Calculated properties

1. orthorhombic hafnium oxide [Pca2$_{1}$], (Si$_\text{Hf}$–O$_\text{i}$) defect complex, charge -2, at a 3-fold site of O, C1 symmetry, atom: the defect's O, with 1 Si, 2 Hf and 6 O as neighbours: r2SCAN largest eigenvalue of the on-site force-constant matrix (all other atoms held fixed) 31.8 eV/Å², on-site force constant along the intermediate principal axis (all other atoms fixed) 18.6 eV/Å², on-site IFC (softest axis, other atoms fixed) 7.12 eV/Å²
2. cubic indium oxide, Li$_\text{In}$ center, charge 0, C2 symmetry, atom: the defect's Li, with 6 O as neighbours: r2SCAN largest eigenvalue of the on-site force-constant matrix (all other atoms held fixed) 3.87 eV/Å², on-site force constant along the intermediate principal axis (all other atoms fixed) 2.89 eV/Å², on-site IFC (softest axis, other atoms fixed) 1.48 eV/Å²
3. cubic boron nitride, (C$_\text{N}$–V$_\text{B}$) defect complex, charge -2, C3v symmetry, atom: the defect's C, with 3 B as neighbours: r2SCAN largest eigenvalue of the on-site force-constant matrix (all other atoms held fixed) 42.3 eV/Å², on-site force constant along the intermediate principal axis (all other atoms fixed) 41.5 eV/Å², on-site IFC (softest axis, other atoms fixed) 15.1 eV/Å²
4. zinc-blende GaAs [F-43m], Be on Ga's site next to N on As's site, charge -1, C3v symmetry, atom: the defect's Be, with 1 N and 3 As as neighbours: r2SCAN largest eigenvalue of the on-site force-constant matrix (all other atoms held fixed) 6.29 eV/Å², on-site force constant along the intermediate principal axis (all other atoms fixed) 4.66 eV/Å², on-site IFC (softest axis, other atoms fixed) 4.66 eV/Å²
5. A-type lanthanum oxide, (Al$_\text{La}$–H$_\text{i}$) defect complex, charge +1, C1 but nearly Cs symmetry, atom: the defect's Al, with 4 O as neighbours: r2SCAN largest eigenvalue of the on-site force-constant matrix (all other atoms held fixed) 27.2 eV/Å², on-site force constant along the intermediate principal axis (all other atoms fixed) 24.6 eV/Å², on-site IFC (softest axis, other atoms fixed) 21.7 eV/Å²
6. wurtzite GaN [P63mc], P on N's site next to interstitial N, charge -1, C1 symmetry, atom: the defect's N, with 1 P and 3 Ga as neighbours: r2SCAN largest eigenvalue of the on-site force-constant matrix (all other atoms held fixed) 37.2 eV/Å², on-site force constant along the intermediate principal axis (all other atoms fixed) 22.0 eV/Å², on-site IFC (softest axis, other atoms fixed) 8.83 eV/Å²
7. molybdenite (molybdenum disulfide) [P6$_{3}$/mmc], (Ti$_\text{Mo}$–H$_\text{i}$) defect complex, 2H polytype, at the measured lattice, charge -1, Cs symmetry, atom: the defect's H, with 1 S as neighbours: r2SCAN (remark: the structure may be metastable in r2SCAN) largest eigenvalue of the on-site force-constant matrix (all other atoms held fixed) 23.1 eV/Å², on-site force constant along the intermediate principal axis (all other atoms fixed) 1.03 eV/Å², on-site IFC (softest axis, other atoms fixed) 0.92 eV/Å², ΔZPE (H − D, harmonic approximation) 63 meV
8. bromellite (beryllium oxide), (B$_\text{Be}$–B$_\text{Be}$) defect complex, charge -2, C1 symmetry, atom: the defect's B with the shorter distance to its nearest O, with 2 O, 1 B and 2 Be as neighbours: r2SCAN largest eigenvalue of the on-site force-constant matrix (all other atoms held fixed) 51.3 eV/Å², on-site force constant along the intermediate principal axis (all other atoms fixed) 25.4 eV/Å², on-site IFC (softest axis, other atoms fixed) 17.8 eV/Å²
9. cubic magnesium oxide [Fm$\bar{3}$m], (N$_\text{O}$–N$_\text{O}$) defect complex, charge +3, C2v symmetry, atom: one of the defect's two N, with 1 N and 6 Mg as neighbours: r2SCAN largest eigenvalue of the on-site force-constant matrix (all other atoms held fixed) 90.7 eV/Å², on-site force constant along the intermediate principal axis (all other atoms fixed) 8.61 eV/Å², on-site IFC (softest axis, other atoms fixed) 5.45 eV/Å²
10. wurtzite ZnO [P63mc], Mg on Zn's site next to interstitial Li, charge +1, Cs symmetry, atom: the defect's Li, with 3 O and 6 Zn as neighbours: r2SCAN largest eigenvalue of the on-site force-constant matrix (all other atoms held fixed) 6.76 eV/Å², on-site force constant along the intermediate principal axis (all other atoms fixed) 6.57 eV/Å², on-site IFC (softest axis, other atoms fixed) 4.58 eV/Å²
11. 3C-silicon carbide, (C$_\text{Si}$–N$_\text{C}$) defect complex, 3C polytype, charge +1, C3v symmetry, atom: the defect's N, with 3 Si as neighbours: r2SCAN largest eigenvalue of the on-site force-constant matrix (all other atoms held fixed) 27.3 eV/Å², on-site force constant along the intermediate principal axis (all other atoms fixed) 27.1 eV/Å², on-site IFC (softest axis, other atoms fixed) 11.7 eV/Å²
12. rutile GeO2 [P42/mnm], Ga on Ge's site next to N on O's site, charge +4, C1 symmetry, atom: the defect's N, with 2 O as neighbours: r2SCAN largest eigenvalue of the on-site force-constant matrix (all other atoms held fixed) 50.3 eV/Å², on-site force constant along the intermediate principal axis (all other atoms fixed) 46.3 eV/Å², on-site IFC (softest axis, other atoms fixed) 9.40 eV/Å²